Q: What does r2SCAN+rVV10 give for monoclinic AlNbO$_{4}$(001) covered by orthorhombic CrB(021) (remark: this method failed a lab check: work of separation)?
A: The ideal work of separation (W$_{sep}$) is 2.16 J m⁻².

Q: What does r2SCAN+rVV10 give for tetragonal CaHCl(001) covered by hexagonal MoS$_{2}$(0001)?
A: The ideal work of separation (W$_{sep}$) is 0.238 J m⁻², the minimum distance across the interface d$_{min}$ is 3.44 Å and the interface dipole (ID) is 0.0478 eV.

Q: What does r2SCAN+rVV10 give for cubic Cu(111) covered by cubic HoHg(111), coincidence cell 4?
A: The ideal work of separation (W$_{sep}$) is 2.41 J m⁻², the minimum distance across the interface d$_{min}$ is 2.55 Å and the contact potential difference is -1.08 eV.

Q: What does r2SCAN+rVV10 give for trigonal CuScS$_{2}$(11$\bar{2}$0) covered by orthorhombic CuSe$_{2}$(101) (remark: this method failed a lab check: work of separation)?
A: The ideal work of separation (W$_{sep}$) is 0.833 J m⁻².

Task: estimate the r2SCAN+rVV10 result for P-3m1 Ta2C(0001) on P-6m2 LiPd(0001).
Answer: ideal work of separation (W$_{sep}$) 4.35 J m⁻², minimum distance across the interface d$_{min}$ 2.53 Å and contact potential difference -0.183 eV

Task: estimate the r2SCAN+rVV10 result for an Ag(001)/rock salt-structured KCl(001) stack (remark: this method failed a lab check: a work of adhesion's change between two substrates).
Answer: separation work 0.370 J m⁻², work of adhesion (limited to the metal's work of cohesion) 0.371 J m⁻² and equilibrium wetting angle θ$_{eq}$ 136 deg

Task: estimate the r2SCAN+rVV10 result for Pm-3m SrMg(110) on Im-3m Nb(110), fit 2.
Answer: ideal work of separation (W$_{sep}$) 2.02 J m⁻², minimum distance across the interface d$_{min}$ 3.03 Å and contact potential difference -1.73 eV

Task: estimate the r2SCAN+rVV10 result for trigonal Mg$_{4}$Ta$_{2}$O$_{9}$(0001) covered by cubic ZnTe(111)B.
Answer: ideal work of separation (W$_{sep}$) 1.08 J m⁻², minimum distance across the interface d$_{min}$ 1.98 Å and interface dipole (ID) 2.13 eV

Task: estimate the r2SCAN+rVV10 result for a Nb(110)/C-terminated antiperovskite-structured Ti$_{3}$AlC(001) stack.
Answer: separation work 3.99 J m⁻², work of adhesion (limited to the metal's work of cohesion) 3.99 J m⁻², equilibrium wetting angle θ$_{eq}$ 52.5 deg and separation between the metal and substrate slabs 1.81 Å

Q: What does r2SCAN+rVV10 give for Pm-3m ScPt3(110) on Fm-3m Na2O(110), fit 4 (remark: this method failed a lab check: work of separation)?
A: The ideal work of separation (W$_{sep}$) is 1.49 J m⁻².

Q: What does r2SCAN+rVV10 give for cubic Cs2PtCl6 (110) on cubic BaSnO3 (110)?
A: The ideal work of separation (W$_{sep}$) is 0.306 J m⁻², the minimum distance across the interface d$_{min}$ is 2.68 Å and the interface dipole (ID) is -0.0332 eV.

Q: What does r2SCAN+rVV10 give for an Au(111)/fluorite-structured CdF$_{2}$(111) stack (remark: this method failed a lab check: a work of adhesion's change between two substrates)?
A: The separation work is 0.620 J m⁻², the work of adhesion (limited to the metal's work of cohesion) is 0.624 J m⁻² and the equilibrium wetting angle θ$_{eq}$ is 119 deg.

Task: estimate the r2SCAN+rVV10 result for Cmcm Gd3NbO7(100) on F-43m GaP(110).
Answer: ideal work of separation (W$_{sep}$) 1.25 J m⁻², minimum distance across the interface d$_{min}$ 1.85 Å and interface dipole (ID) -2.69 eV

Task: estimate the r2SCAN+rVV10 result for monoclinic V$_{2}$O$_{5}$(001) covered by cubic PbTe(110).
Answer: ideal work of separation (W$_{sep}$) 0.628 J m⁻², minimum distance across the interface d$_{min}$ 2.34 Å and interface dipole (ID) -2.59 eV

Task: estimate the r2SCAN+rVV10 result for a Mo(110)/spinel-structured MgAl$_{2}$O$_{4}$(001) stack (remark: this method failed a lab check: a work of adhesion's change between two substrates).
Answer: separation work 1.03 J m⁻², work of adhesion (limited to the metal's work of cohesion) 1.03 J m⁻² and equilibrium wetting angle θ$_{eq}$ 134 deg

Q: What does r2SCAN+rVV10 give for tetragonal ZnF$_{2}$(110) covered by cubic ZnS(110)?
A: The ideal work of separation (W$_{sep}$) is 0.750 J m⁻², the minimum distance across the interface d$_{min}$ is 1.93 Å and the interface dipole (ID) is -0.488 eV.

Task: estimate the r2SCAN+rVV10 result for cubic ZrO$_{2}$(110) covered by cubic NbFeSb(110).
Answer: ideal work of separation (W$_{sep}$) 1.78 J m⁻², minimum distance across the interface d$_{min}$ 1.96 Å and interface dipole (ID) 1.34 eV

Task: estimate the r2SCAN+rVV10 result for orthorhombic AlInN$_{2}$(100) [wurtzite (11-20)] covered by tetragonal AlInAs$_{2}$(112) [zincblende (110)].
Answer: ideal work of separation (W$_{sep}$) 1.42 J m⁻², minimum distance across the interface d$_{min}$ 1.86 Å and interface dipole (ID) 0.638 eV

Task: estimate the r2SCAN+rVV10 result for Im-3m Mo(111) on Fdd2 Sr3P4(010) (remark: this method failed a lab check: work of separation).
Answer: ideal work of separation (W$_{sep}$) 2.39 J m⁻²

Q: What does r2SCAN+rVV10 give for cubic Cu(111) covered by rhombohedral Zr$_{3}$O(0001), coincidence cell 2?
A: The ideal work of separation (W$_{sep}$) is 3.91 J m⁻², the minimum distance across the interface d$_{min}$ is 2.59 Å and the contact potential difference is -0.600 eV.

Task: estimate the r2SCAN+rVV10 result for hexagonal MoS$_{2}$(0001) covered by hexagonal AuSn(10$\bar{1}$0) (remark: this method failed a lab check: work of separation).
Answer: ideal work of separation (W$_{sep}$) 0.392 J m⁻²

Task: estimate the r2SCAN+rVV10 result for rhombohedral BaTiO$_{3}$(11$\bar{2}$0) covered by cubic HfO$_{2}$(110).
Answer: ideal work of separation (W$_{sep}$) 1.88 J m⁻², minimum distance across the interface d$_{min}$ 1.88 Å and interface dipole (ID) 0.458 eV

Task: estimate the r2SCAN+rVV10 result for rhombohedral Al$_{2}$O$_{3}$(01$\bar{1}$2) covered by HfO$_{2}$(110) [Pca2$_{1}$].
Answer: ideal work of separation (W$_{sep}$) 2.02 J m⁻², minimum distance across the interface d$_{min}$ 1.82 Å and interface dipole (ID) -0.789 eV

Task: estimate the r2SCAN+rVV10 result for P63/mmc Ta4AlC3(0001) on Cmc21 Bi2GeO5(100) (remark: this method failed a lab check: work of separation).
Answer: ideal work of separation (W$_{sep}$) 4.24 J m⁻²

Q: What does r2SCAN+rVV10 give for cubic AlSb(111)B covered by hexagonal Ta$_{5}$N$_{6}$(0001) (remark: this method failed a lab check: work of separation)?
A: The ideal work of separation (W$_{sep}$) is 2.17 J m⁻².

Q: What does r2SCAN+rVV10 give for P63/mmc Hf(10-10) on I4/mcm Co2B(101)?
A: The ideal work of separation (W$_{sep}$) is 5.15 J m⁻², the minimum distance across the interface d$_{min}$ is 2.31 Å and the contact potential difference is -0.569 eV.

Task: estimate the r2SCAN+rVV10 result for tetragonal CuInS$_{2}$(110) covered by cubic ScAuSn(110).
Answer: ideal work of separation (W$_{sep}$) 1.45 J m⁻², minimum distance across the interface d$_{min}$ 2.43 Å and interface dipole (ID) -0.595 eV

Task: estimate the r2SCAN+rVV10 result for trigonal HfSe$_{2}$(0001) covered by hexagonal InGaO$_{3}$(0001).
Answer: ideal work of separation (W$_{sep}$) 0.253 J m⁻², minimum distance across the interface d$_{min}$ 3.10 Å and interface dipole (ID) -1.07 eV

Task: estimate the r2SCAN+rVV10 result for tetragonal CuAlS$_{2}$(101) covered by cubic SiGe(110).
Answer: ideal work of separation (W$_{sep}$) 1.27 J m⁻², minimum distance across the interface d$_{min}$ 2.23 Å and interface dipole (ID) 0.103 eV

Task: estimate the r2SCAN+rVV10 result for tetragonal YPO$_{4}$(110) covered by rhombohedral RbLuO$_{2}$(0001), coincidence cell 2.
Answer: ideal work of separation (W$_{sep}$) 0.229 J m⁻², minimum distance across the interface d$_{min}$ 3.07 Å and interface dipole (ID) -1.21 eV

Q: What does r2SCAN+rVV10 give for F-43m AlP(110) on P42/mnm Bi2MgO6(110)?
A: The ideal work of separation (W$_{sep}$) is 4.44 J m⁻², the minimum distance across the interface d$_{min}$ is 1.56 Å and the interface dipole (ID) is -1.29 eV.

Q: What does r2SCAN+rVV10 give for Pa-3 RuTe2(100) on F-43m CdTe(100)?
A: The ideal work of separation (W$_{sep}$) is 0.815 J m⁻², the minimum distance across the interface d$_{min}$ is 2.76 Å and the interface dipole (ID) is 0.630 eV.